Computed values

## MnPt₄Cu₃ [I4/mmm]
r2SCAN results
shear modulus: 74 GPa
Young's modulus: 199 GPa

## NaMnVO4 [Pnma], gap: HSE06, wavelength: 589, thickness: 500
r2SCAN+U with independent particles and HSE06's gap results
spread of the onset of absorption between polarisations: 0.02 eV
absorption coefficient at 589 nm: 0.00 per μm
limiting solar efficiency of a film 500 nm thick: 0.9 %
electronic permittivity by independent particles: 4.15
Abbe number: 15.4

## ZrW2O8 [P-3m1]
r2SCAN+rVV10 results
remark: relaxed again to a c axis 7% shorter than its try's
static permittivity: 10.3

## GaRuO₄ [P2/c]
r2SCAN results
shear modulus: 106 GPa
Young's modulus: 274 GPa

## Ag3AuIr4(SO4)8 [C2/m]
HSE06 results
calculated band gap: 3.33 eV

## CuC₆O₄N₆H₄ (100) surface [C2/m]
r2SCAN+rVV10 results
ionization potential: 8.01 eV

## orthorhombic NGO
DD-r2SCANH results
remark: 4f levels left out
calculated band gap: 6.62 eV
experiment: band gap 3.8 eV (single crystal)

## TaW [Cmmm], (010) surface
the study of adsorption in HSE06 (starting from r2SCAN's structures) results
adsorption energy of O by HSE06: -2.249 eV